{"compound": "ordered Hf₀.₅Zr₀.₅SiC₂", "space_group": "P3m1", "system": "+1.5% equibiaxial strain in (0001)", "method": "DFT (r2SCAN)", "a-axis length [Å]": 3.377, "lattice constant c [Å]": 10.93, "crystal density [g/cm^3]": 5.752, "mean distance to the closest neighbouring atom [Å]": 1.983, "shortest Zr–neighbor distance in the first coordination shell [Å]": 2.118, "maximum first-shell Zr–neighbour separation r_max [Å]": 2.217}
{"compound": "O2 Sr1", "space_group": "Pnma", "observed": "O2 Sr1 (tetragonal, I4/mmm): density 4.7 g/cm³", "method": "DFT (PBEsol)", "a-axis length [Å]": 8.144, "cell length b [Å]": 4.854, "lattice constant c [Å]": 5.152, "crystal density [g/cm^3]": 3.901, "mean distance to the closest neighbouring atom [Å]": 1.815, "shortest Sr–neighbor distance in the first coordination shell [Å]": 2.477}
{"compound": "Au1 Ta4", "space_group": "Fmmm", "system": "+1.6% equibiaxial strain in (001)", "method": "DFT (r2SCAN)", "a-axis length [Å]": 3.501, "cell length b [Å]": 4.642, "lattice constant c [Å]": 22.34, "crystal density [g/cm^3]": 16.84, "mean distance to the closest neighbouring atom [Å]": 2.818, "shortest Au–neighbor distance in the first coordination shell [Å]": 2.844}
{"compound": "Fe3CoSi4", "space_group": "R3", "system": "+2.4% biaxial strain in the (0001) plane", "method": "DFT (PBEsol)", "a-axis length [Å]": 6.371, "lattice constant c [Å]": 7.542, "crystal density [g/cm^3]": 6.366, "mean distance to the closest neighbouring atom [Å]": 2.285, "shortest Fe–neighbor distance in the first coordination shell [Å]": 2.297, "maximum first-shell Fe–neighbour separation r_max [Å]": 2.776}
{"compound": "Ag2 Hf1 Rb2 Te4", "space_group": "C2/m", "system": "-1% equibiaxial strain in (001)", "method": "DFT (r2SCAN)", "a-axis length [Å]": 16.27, "cell length b [Å]": 4.323, "lattice constant c [Å]": 8.646, "crystal density [g/cm^3]": 6.247, "mean distance to the closest neighbouring atom [Å]": 3.010, "shortest Hf–neighbor distance in the first coordination shell [Å]": 2.917}
{"compound": "Hf2TaSnS8", "space_group": "P3m1", "method": "r2SCAN+rVV10", "a-axis length [Å]": 3.574, "lattice constant c [Å]": 23.62, "crystal density [g/cm^3]": 5.803, "mean distance to the closest neighbouring atom [Å]": 2.529}
{"compound": "Ag2 Cu1 In2", "space_group": "I4mm", "method": "DFT (r2SCAN)", "a-axis length [Å]": 3.408, "lattice constant c [Å]": 16.19, "crystal density [g/cm^3]": 8.988, "mean distance to the closest neighbouring atom [Å]": 2.807}
{"compound": "ordered In₀.₈Al₀.₂P₀.₈Sb₀.₂", "space_group": "R3m", "system": "uniaxial strain ∥ [0001]: +0.5%", "method": "DFT (r2SCAN)", "a-axis length [Å]": 4.192, "lattice constant c [Å]": 52.02, "crystal density [g/cm^3]": 4.605, "mean distance to the closest neighbouring atom [Å]": 2.534, "shortest P–neighbor distance in the first coordination shell [Å]": 2.364, "maximum first-shell P–neighbour separation r_max [Å]": 2.567}